First-principles data

a Si dangling bond (backed by three C) near the interface of SiO2 on the polar faces of 4H-SiC, 0.8 Å into the 4H-SiC from interface 1, the Si face, (0001), of 4H-SiC against SiO2 by HSE06 (remark: one site in one model) -> integrated spin density in charge state 0 1 Bohr magnetons, shortest bond distance from the Si atom, to a neighbouring C, charge state 0 1.887 angstrom, intrinsic atomic orbital (IAO) partial charge of Si in charge state 0 0.75 e, max. Hirshfeld spin per atom (Si, q = 0) 0.56 Bohr magnetons
In on Ga's site in free-standing monolayer GaS by HSE06 (remark: such sites, shapes and spins missed their lab check) -> overall spin moment when the charge is 0 0.0 Bohr magnetons, nearest-neighbour In–S distance in charge state 0 2.50 angstrom, Bader charge of the In atom in charge state 0 0.91 e, overall spin moment when the charge is -1 1 Bohr magnetons, nearest-neighbour In–S distance in charge state -1 2.53 angstrom, Bader charge of the In atom in charge state -1 0.79 e
interstitial H near the interface of amorphous HfO2 on amorphous Al2O3, 1.9 Å into the amorphous Al2O3 from interface 2, bonded to 1 O at charge +1, bonded to 2 Hf at charge -1 by HSE06 (remark: one site in one model; its depth differs with its charge) -> integrated spin density in charge state -1 0.00 Bohr magnetons, shortest bond distance from the H atom, to a neighbouring Hf, charge state -1 1.975 angstrom, intrinsic atomic orbital (IAO) partial charge of H in charge state -1 -0.30 e
O on Se's site beside a vacancy of Se across the layer in free-standing monolayer 2H-WSe2 by HSE06 (remark: such sites, shapes and spins missed their lab check) -> overall spin moment when the charge is +1 1 Bohr magnetons, nearest-neighbour O–W distance in charge state +1 2.01 angstrom, Bader charge of the O atom in charge state +1 -1.22 e, overall spin moment when the charge is 0 0.0 Bohr magnetons, nearest-neighbour O–W distance in charge state 0 2.04 angstrom, Bader charge of the O atom in charge state 0 -1.15 e
near-interface V_O in a SiO2/Si3N4 stack, 4.0 Å from interface 1 in a-SiO2, coordinated by 2 Si by HSE06 (remark: one site in one model) -> integrated spin density in charge state 0 0.00 Bohr magnetons, nearest Si–Si spacing across the vacancy for q = 0 2.35 angstrom
interstitial H atom in the vicinity of the a-Al2O3/a-InGaZnO4 interface, within amorphous InGaZnO4, 1.7 Å off interface 1, attached to 1 O in charge state q = +1, to 1 Ga and 1 In in charge state q = -1 by HSE06 (remark: one site in one model) -> integrated spin density in charge state +1 0.00 Bohr magnetons, shortest bond distance from the H atom, to a neighbouring O, charge state +1 0.963 angstrom, intrinsic atomic orbital (IAO) partial charge of H in charge state +1 0.37 e
V_O + NH complex near the a-HfO2/a-In2O3 interface, in the amorphous HfO2, 5.4 Å away from interface 1 by HSE06 (remark: one site in one model; the passivant doesn't stay bonded at the defect) -> integrated spin density in charge state +3 1 Bohr magnetons, max. Hirshfeld spin per atom (N, q = +3) 0.54 Bohr magnetons
O vacancy near the interface of monoclinic HfO2(001) on amorphous SiO2, in monoclinic HfO2, 3.5 Å from interface 2, at a 3-Hf coordinated site by HSE06 (remark: one site in one model) -> integrated spin density in charge state 0 0.00 Bohr magnetons, nearest Hf–Hf spacing across the vacancy for q = 0 3.12 angstrom
V_O near the a-Al2O3/β-Ga2O3(-201) interface, 0.8 Å into the β-Ga2O3 from interface 2, at a site bonded to 3 Ga by HSE06 (remark: one site in one model) -> integrated spin density in charge state +2 0.00 Bohr magnetons, nearest Ga–Ga spacing across the vacancy for q = +2 3.60 angstrom
one Br atom on free-standing graphene with a six-atom hole (one ring) whose 6 rim atoms are replaced by N, at the transition state for passing through by HSE06-D3(BJ) on r2SCAN+rVV10 geometries (remark: the spin state depends on the k-mesh) -> total magnetization 1.83 Bohr magnetons
regular Si-Si bond with added S near the interface of nitrided SiO2 on Si(001), 1.2 Å on the silicon side of interface no. 1 by HSE06 (remark: one site in one model) -> integrated spin density in charge state 0 0.00 Bohr magnetons, shortest bond distance from the S atom, to a neighbouring Si, charge state 0 2.12 angstrom, intrinsic atomic orbital (IAO) partial charge of S in charge state 0 -0.40 e
an O vacancy with added 2 F near the interface of amorphous Al2O3 on bixbyite In2O3(001), 1.9 Å into the amorphous Al2O3 from interface 1 by HSE06 (remark: one site in one model) -> integrated spin density in charge state 0 0.00 Bohr magnetons
model 2 of an O vacancy with added 2 F near the a-SiO2/a-InGaZnO4 interface, in the amorphous SiO2, 0.4 Å away from interface 1 by HSE06 (remark: one site in one model) -> integrated spin density in charge state 0 0.00 Bohr magnetons
aluminum atom replacing tin in a free-standing 1T-SnSe2 monolayer by HSE06 (remark: such sites, shapes and spins missed their lab check) -> overall spin moment when the charge is +2 1 Bohr magnetons, nearest-neighbour Al–Se distance in charge state +2 2.37 angstrom, Bader charge of the Al atom in charge state +2 2.21 e, overall spin moment when the charge is +1 0.0 Bohr magnetons, nearest-neighbour Al–Se distance in charge state +1 2.52 angstrom, Bader charge of the Al atom in charge state +1 2.23 e
O vacancy with 2 of its neighboring O swapped for 2 N, near the a-Al2O3/a-In3GaZn2O8 interface, in the amorphous In3GaZn2O8, 0.4 Å away from interface 1 by HSE06 (remark: one site in one model) -> integrated spin density in charge state +4 2 Bohr magnetons, max. Hirshfeld spin per atom (N, q = +4) 1.14 Bohr magnetons
interstitial O near the interface of amorphous Al2O3 on amorphous InGaZn4O7, 7.0 Å into the amorphous InGaZn4O7 from interface 2, bonded to 1 In + 3 Zn at charge +2, bonded to 1 Ga + 2 In + 1 Zn at charge -2 by HSE06 (remark: one site in one model; the defect moves or rebonds away from this site) -> integrated spin density in charge state -1 1 Bohr magnetons, shortest bond distance from the O atom, to a neighbouring Ga, charge state -1 1.89 angstrom, intrinsic atomic orbital (IAO) partial charge of O in charge state -1 -0.94 e, max. Hirshfeld spin per atom (O, q = -1) 0.76 Bohr magnetons
O vacancy close to the o-Hf0.5Zr0.5O2(100)/a-SiO2 heterointerface, d = 1.8 Å from interface 2 into the orthorhombic Hf0.5Zr0.5O2 layer, nearest neighbours 1 Hf, 2 Zr by HSE06 (remark: one site in one model) -> integrated spin density in charge state -1 1 Bohr magnetons, nearest Zr–Zr spacing across the vacancy for q = -1 3.19 angstrom, max. Hirshfeld spin per atom (Zr, q = -1) 0.28 Bohr magnetons
tin atom replacing sulfur in a free-standing 2H-WS2 monolayer by HSE06 (remark: such sites, shapes and spins missed their lab check) -> overall spin moment when the charge is +1 1 Bohr magnetons, nearest-neighbour Sn–W distance in charge state +1 3.06 angstrom, Bader charge of the Sn atom in charge state +1 0.68 e, overall spin moment when the charge is 0 2 Bohr magnetons, nearest-neighbour Sn–W distance in charge state 0 2.98 angstrom, Bader charge of the Sn atom in charge state 0 0.53 e
an adatom of Sc on free-standing monolayer h-BN by HSE06 (remark: such sites, shapes and spins missed their lab check) -> overall spin moment when the charge is +2 1 Bohr magnetons, nearest-neighbour Sc–N distance in charge state +2 2.31 angstrom, Bader charge of the Sc atom in charge state +2 1.62 e, overall spin moment when the charge is +1 2 Bohr magnetons, nearest-neighbour Sc–N distance in charge state +1 2.49 angstrom, Bader charge of the Sc atom in charge state +1 0.94 e
Ge vacancy close to the interface of a Si0.75Ge0.25 epilayer pseudomorphically strained to Si(001), 3.4 Å from interface 1 on the Si0.75Ge0.25 side, at a site with 2 Ge and 2 Si nearest neighbours by HSE06 (remark: one site in one model) -> integrated spin density in charge state -2 0.00 Bohr magnetons, smallest Si-Ge spacing across the vacancy for defect charge -2 2.68 angstrom
complex of one oxygen vacancy and 2 hydrogen atoms near the a-Al2O3/a-InGa3Zn2O8 interface, in the amorphous Al2O3, 0.7 Å away from interface 1 by HSE06 (remark: one site in one model) -> integrated spin density in charge state 0 0.00 Bohr magnetons
interstitial Mo inside the layer in free-standing monolayer 2H-MoTe2 by HSE06 (remark: the spin is unsure; may be a broken-symmetry spin state; such sites, shapes and spins missed their lab check) -> overall spin moment when the charge is -2 2 Bohr magnetons
interstitial H atom in the vicinity of the a-HfO2/a-InGa3Zn2O8 interface, 1.2 Å from interface 2 in a-InGa3Zn2O8, bonded to 1 O for q = +1 and to 2 Zn for q = -1 by HSE06 (remark: one site in one model) -> integrated spin density in charge state +1 0.00 Bohr magnetons, shortest bond distance from the H atom, to a neighbouring O, charge state +1 0.967 angstrom, intrinsic atomic orbital (IAO) partial charge of H in charge state +1 0.36 e
an O vacancy near the interface of amorphous Al2O3 on amorphous SiO2, 2.6 Å into the amorphous Al2O3 from interface 1, at a site bonded to 3 Al by HSE06 (remark: one site in one model) -> integrated spin density in charge state -1 1 Bohr magnetons, nearest Al–Al spacing across the vacancy for q = -1 2.60 angstrom, max. Hirshfeld spin per atom (Al, q = -1) 0.38 Bohr magnetons